Mo_Si at a 90° Si-core Shockley partial on the (0001) basal plane of SiC (carborundum) in P6₃mc (4H polytype, Burgers vector 1/3⟨1-100⟩, line along ⟨11-20⟩, glide plane (0001), core structure: glide set, with the single-period reconstruction, one defect per 12.3 Å of line) was studied in HSE06 on r²SCAN geometries (remark: the same calculation in r2SCAN missed its lab check in Si), where its binding energy to the dislocation (positive if they attract, Fermi level 0.76 eV above the valence band) equals 1.24 eV and its binding energy to the dislocation (positive if they attract, Fermi level 2.61 eV above the valence band) equals 1.31 eV.
Undissociated screw dislocation with interstitial F at its core, in GaAs (gallium monoarsenide) in F4̄3m (Burgers vector 1/2⟨110⟩, line along ⟨110⟩, core structure: glide set, reconstructed with a double period, one defect per 16.0 Å of line) was studied in HSE06 on r²SCAN geometries (remark: the same calculation in r2SCAN missed its lab check in Si), where its binding energy to the dislocation (positive if they attract, Fermi level at mid-gap, charge +1 at the core and -1 in the bulk) equals 1.98 eV.
Within HSE06 on r²SCAN geometries, interstitial helium atom at a 30° Shockley partial dislocation in Ge (germanium) in Fd3̄m (Burgers vector 1/6⟨112⟩, line along ⟨110⟩, glide plane (111), core structure: glide set, with its core atoms paired along the line, one defect per 16.1 Å of line) (remark: the same calculation in r2SCAN missed its lab check in Si; an electronic state is unsure) is found to have a binding energy to the dislocation (positive if they attract, Fermi level 0.11 eV above the valence band) of 0.55 eV and a binding energy to the dislocation (positive if they attract, Fermi level 0.61 eV above the valence band) of 0.55 eV.
S on P's site at the In core of the 30° Shockley partial in InP in F-43m (Burgers vector 1/6⟨112⟩, line along ⟨110⟩, glide plane (111), core structure: glide set, with its core atoms paired along the line, one defect per 16.7 Å of line) was studied in r2SCAN (remark: this method missed its lab check in Si; includes the potential of a charged line, which depends on the cell), where its binding energy to the dislocation (positive if they attract, Fermi level 0.56 eV above the valence band) equals 0.37 eV and its binding energy to the dislocation (positive if they attract, Fermi level 1.01 eV above the valence band) equals 0.37 eV.
Ni substituting for Ga at the Ga-core 60° perfect dislocation in GaP (gallium monophosphide) in F4̄3m (Burgers vector 1/2⟨110⟩, line along ⟨110⟩, glide plane (111), core structure: glide set, with a 5/7 ring and a single period, one defect per 15.4 Å of line) was studied in dielectric-dependent r²SCAN hybrid on r²SCAN geometries (remark: the same calculation in r2SCAN missed its lab check in Si), where its binding energy to the dislocation (positive if they attract, Fermi level at mid-gap, charge 0 at the core and -1 in the bulk) equals 0.37 eV.
W on Ta's site at the ⟨100⟩ edge dislocation in Ta in Im-3m (Burgers vector ⟨100⟩, line along ⟨011⟩, glide plane (011), one defect per 9.3 Å of line) was studied in r²SCAN on PBEsol geometries (remark: this method missed its lab check), where its binding energy to the dislocation (positive if they attract) equals 0.14 eV.
Sodium interstitial at the Cd-core 30-degree Shockley partial in CdTe (cadmium(II) telluride) in F4̄3m (Burgers vector 1/6⟨112⟩, line along ⟨110⟩, glide plane (111), core structure: glide set, unreconstructed, one defect per 18.5 Å of line) was studied in dielectric-dependent r²SCAN hybrid on r²SCAN geometries (remark: the same calculation in r2SCAN missed its lab check in Si; only the best place tried, as it's hardly bound or is repelled; includes the potential of a charged line, which depends on the cell), where its binding energy to the dislocation (positive if they attract, charge +1) equals -0.10 eV.
Within r2SCAN, interstitial platinum atom at a 30° Shockley partial dislocation in Si (elemental silicon) in Fd3̄m (Burgers vector 1/6⟨112⟩, line along ⟨110⟩, glide plane (111), core structure: glide set, with its core atoms paired along the line, one defect per 15.4 Å of line) (remark: this method missed its lab check) is found to have a binding energy to the dislocation (positive if they attract, Fermi level 0.14 eV above the valence band) of 1.23 eV and a binding energy to the dislocation (positive if they attract, Fermi level 0.73 eV above the valence band) of 1.23 eV.